r2SCAN + transition-state theory with a kT/h prefactor run on normal Hf-O bond near the interface of a-HfO2 on a-InGa3Zn2O8, 3.0 Å into the amorphous HfO2 from interface 1, total charge 0, reaction: Hf-O + H2O → Hf-OH + H-O (remark: one path at one site in one model; a route with other bond changes is lower; may include a change elsewhere in the stack; the products have a lower arrangement; not checked against measurements) finished: log10 of the zero-point-corrected reverse rate per second (at 125 °C) = 2.7, log10 of the zero-point-corrected reverse rate per second (at 400 °C) = 7.1
harmonic transition-state theory on rev-vdW-DF2 run on reaction (Cp)* → CHCHCHCHCH* on Rh(111) precovered with 3.0 I per nm², 1.01 nm² cell (remark: this method missed its lab check on clean surfaces' barriers) finished: log10 of the forward rate constant in s⁻¹ (200 °C) = 0.5, log10 of the forward rate constant in s⁻¹ (300 °C) = 2.7, log10 of the forward rate constant in s⁻¹ (400 °C) = 4.3, log10 of the backward rate constant in s⁻¹ (300 °C) = 6.6
transition-state theory on r2SCAN+rVV10 run on hydrogenated amorphous silicon carbon nitride (SiCN:H) with 39 at.% H (model composition Si36N22C28H54), reaction Si-CH3 + CH3OH → Si-OCH3 + CH4 of one molecule with one Si-CH3 bond, at one 1.86 Å bond picked as typical, with the attacked Si bonded to 3 N and 1 C, and the leaving C to 3 H and 1 Si at angles of 109°, 112° and 113° to the bond (remark: not checked against measurements; the glass is a bond-switching model; no tunnelling or back reaction) finished: log10 of the prefactor in s⁻¹ (including the zero-point term, 900 °C) = 11.2
TASK on r2SCAN geometries run on InGaZnO4 (R3m) doped with tantalum to 7.7×10²⁰ atoms/cm³ (6.25% of the gallium sites), crystal with Ga and Zn in separate layers, periodic array of neutral dopants, at the undoped r2SCAN lattice, no spin-orbit coupling (remark: not checked against measurements) finished: band velocity relative to the undoped band's (corrected for the array's band folding, at the Fermi surface) = 0.95, spectral weight kept by the unfolded band (at the Fermi surface) = 93 %, share of the band on Ta (at the Fermi surface) = 4.2 %, share of the band on the replaced atom before doping (at the Fermi surface) = 1.2 %
rev-vdW-DF2 run on clean α-Al2O3(0001) surface, band of the rock of CH3 bonded to Si (mixed with the antisymmetric Si-C stretch of CH3 bonded to Si; the 3rd highest in wavenumber of 3 such; 2 modes per cell) at the reacting site after the step SiMe3(NMe2) → SiMe3* + NMe2*, 1.4 nm² cell (remark: not checked against measurements; the product may have lower forms) finished: infrared intensity (per cell, field normal to the surface) = 20 km/mol
r2SCAN + transition-state theory run on H_i defect in amorphous In-Ga-Zn oxide, cation ratio In:Ga:Zn = 1:1:4, 156-atom sample no. 4 (remark: a learned potential made the glass; the activation energy is too high, to judge by measurements) finished: log10 of the defect's diffusivity in cm²/s (at 100 °C, Fermi level at the conduction band minimum, with trapping at charge -1) = -13.6, log10 of the defect's diffusivity in cm²/s (at 200 °C, Fermi level at the conduction band minimum, with trapping at charge -1) = -11.2, log10 of the defect's diffusivity in cm²/s (at 300 °C, Fermi level at the conduction band minimum, with trapping at charge -1) = -9.6, log10 of the defect's diffusivity in cm²/s (at 400 °C, Fermi level at the conduction band minimum, with trapping at charge -1) = -8.5
HSE06 run on O vacancy with added H near the amorphous Al2O3/amorphous SiO2 interface, 0.6 Å into the amorphous Al2O3 from interface 1 (remark: one site in one model; includes a wider rearrangement of the stack; not checked against measurements) finished: passivation reaction energy (negative if exothermic) exchanging atoms with H2 molecules (Fermi level at mid-gap of amorphous Al2O3) = -2.18 eV
r2SCAN run on amorphous In-Sn oxide (In:Sn = 9:1) (remark: a learned potential made the glass; not checked against measurements) finished: mean electron effective mass = 0.185 m_e, electronic dielectric constant = 4.58, density = 6.94 g/cm³
r2SCAN with semicore states run on low-density a-InGaZnO4 (ρ = 4.75 g/cm³), O atom (bonded to 2 In and 2 Zn at 1.91 to 2.15 Å), defect-free, quenched sample 1 (remark: such values missed their lab check; a learned potential made the glass) finished: quadrupole coupling C_Q of ¹⁷O = 1.18 MHz
scalar-relativistic PBE0 run on free pair of neutral gallium and arsenic atoms, lowest electronic state found, relative to the separate atoms (remark: not checked against measurements) finished: interaction energy (0.6 Å apart) = 898.7 eV, interaction energy (0.7 Å apart) = 528.7 eV, interaction energy (0.8 Å apart) = 298.2 eV, interaction energy (0.9 Å apart) = 172.1 eV, interaction energy (1 Å apart) = 103.3 eV, interaction energy (1.1 Å apart) = 63.88 eV
r2SCAN (VASP) run on hexagonal germanium (Ge) (space group P63/mmc), Al on Ge's site at the I3 (T2) stacking fault on (0001), charge -1 (remark: not checked against measurements) finished: segregation energy (on the site nearest the fault plane, negative if bound) = 0.004 eV, segregation energy (on the lowest site near the fault, negative if bound) = 0.000 eV
rev-vdW-DF2//r2SCAN+rVV10 run on initially bare Mo(110), after adsorbing 7.2 Br per nm², removal of one surface atom as MoBr5(g), 0.84 nm² cell (remark: not checked against measurements; an upper bound) finished: removal energy (at the easiest site found, with any ligands taken from the surface) = 11.15 eV
HSE06 ΔSCF on r2SCAN+rVV10 geometries run on Si0.5Ge0.5(100)-(2×1), with one H on each dimer atom, O atom (in C3H7O; bonded to C, and to Si of the surface) of reacted acetone (turned into C3H7O (with H from the slab, on Si)), coverage 0.82 per nm² (remark: not checked against measurements; one random arrangement of the alloy; other products may be lower) finished: core-level O 1s binding-energy shift (relative to O bonded to C in gaseous acetone) = -1.77 eV
HISS run on self-trapped holes (a peroxide at charge +2) in amorphous In-Zn oxide (In:Zn = 2:1), on atoms within a few Å of an O site at the top of the valence band, originally bonded to Zn at 1.91 Å, Zn at 2.13 Å, In at 2.14 Å, In at 2.18 Å, Fermi level at the conduction band minimum, against the perfect film (remark: a learned potential made the glass; not checked against measurements, and a related check on crystals missed; a single hole may be bound too weakly; one site in one model) finished: formation energy (charge +1) = 1.92 eV
HSE06 run on La,Ce-codoped polar orthorhombic (Pca2_1) ZrO2 with La on 6.25% and Ce on 3.12% of the cation sites and compensating vacancies on 1.56% of the O sites, stress-free, one quasi-random Zr29La2CeO63 cell (remark: not checked against measurements) finished: lattice constant a = 5.303 Å, lattice constant b = 5.097 Å, lattice constant c = 5.148 Å
r2SCAN on HSE06 geometries run on α-quartz SiO2 (space group P3221), P on Si's site, charge 0, spin 1/2, about C2 symmetry (remark: this charge is never the stable one) finished: net spin on all the O atoms = 0.46 electrons, net spin on all the P atoms = 0.53 electrons, net spin on all the Si atoms = 0.01 electrons
ωB97M-V//ωB97X-D3(BJ) run on post-reactive complex in the gas-phase abstraction reaction of H atoms with VOCl3 to give VOCl2 and HCl, doublet (remark: not checked against measurements) finished: enthalpy at 298 K relative to the separated reactants = -201.8 kJ/mol
scalar-relativistic LDA run on an isolated pair of neutral O and Ru atoms, lowest electronic state found, relative to the separate atoms (remark: not checked against measurements) finished: interaction energy (1 Å apart) = 29.71 eV, interaction energy (1.1 Å apart) = 13.29 eV, interaction energy (1.2 Å apart) = 3.693 eV, interaction energy (1.3 Å apart) = -1.755 eV, interaction energy (1.4 Å apart) = -4.645 eV, interaction energy (1.5 Å apart) = -6.218 eV
RPBE run on Cl diffusion along the coincidence interface of Mo(110) with Ti-terminated TiN(111), matched at 14:13 surface cells, rotated by 0.8°, TiN strained by 0.2% and -2.7% (remark: the same calculation in r2SCAN missed its lab check; an idealized interface) finished: activation energy including any defect formation (along [-111]) = 2.56 eV, activation energy including any defect formation (along [1-12]) = 2.56 eV, activation energy in the easiest direction minus the bulk's = -0.43 eV, activation energy in the easiest direction minus the bulk's, plus the segregation energy = -1.81 eV
PBE0-D3(BJ)/SMD//B3LYP-D4 run on the aqueous cleavage of the Si-N bond of Si(CH3)3-NHSiH3 (a cluster model of SiCN) by HF, 3 further explicit waters, etchant at 1 mol/L, associative path (remark: this method missed its lab check; the change with temperature is unreliable; ωB97M-V's Si-N barriers are far below those from measured etch rates) finished: log10 of the Eyring rate per bond in s⁻¹ (80 °C, 1 mol/L of etchant) = 4.5
HSE06 + Boltzmann transport with a constant mean free path run on tetragonal Pd2Be (space group I4/mmm), r2SCAN structure (remark: not checked against measurements) finished: transverse orbital magnetoresistance Δρ/ρ (averaged over three axes, with field times mean free path at 100 T nm) = 0.30 %, transverse orbital magnetoresistance Δρ/ρ (averaged over three axes, with field times mean free path at 1000 T nm) = 13 %, longitudinal orbital magnetoresistance Δρ/ρ (averaged over three axes, with field times mean free path at 100 T nm) = 0.12 %, longitudinal orbital magnetoresistance Δρ/ρ (averaged over three axes, with field times mean free path at 1000 T nm) = 3.9 %
optB88-vdW//rev-vdW-DF2 run on CH3N(CH)CH2/IrAl(110) with mixed Al/Ir termination (remark: the same calculation in rev-vdW-DF2 missed its lab check) finished: formation energy (against CH4(g), NH3(g) and H2(g)) = 2.42 eV
ωB97X-D3(BJ) run on gaseous GaMe2(dmp)⁺, doublet, cation of: (3-dimethylaminopropyl)dimethylgallium finished: zero-point energy = 6.566 eV
ωB97M-V//ωB97X-D3(BJ) run on NbFCl2⁻(g) → NbFCl⁻(g) + Cl(g) (remark: not checked against measurements; a ground state's spin is unsure) finished: dissociation energy at 0 K = 4.91 eV